DFT results

Formula	System	Functional	Remark	s-projected atomic spin population (PAW sphere) [electrons]	np↑ − np↓ within the atomic PAW sphere [electrons]	Local d spin magnetization in the PAW sphere [electrons]
amorphous multicomponent oxide with In, Ga and Zn cations in a mole ratio of 2:1:1	In atom (neighbours O at 2.05, 2.16, 2.22 and 2.44 Å; nearest metal In at 3.11 Å; 1.83 Å from the defect) with the most spin in its sphere at an O vacancy with one H 2.4 Å away (charge 0; as H on metal; the missing O was bonded to 1 In and 2 Ga; the metals nearest to the vacant site are In at 1.8 Å, In at 2.4 Å, Ga at 2.6 Å, Zn at 3.0 Å and Ga at 3.5 Å)	LAK on r2SCAN geometries	a learned potential made the glass; this form is never the stable one in HSE06	0.187	0.107	-0.006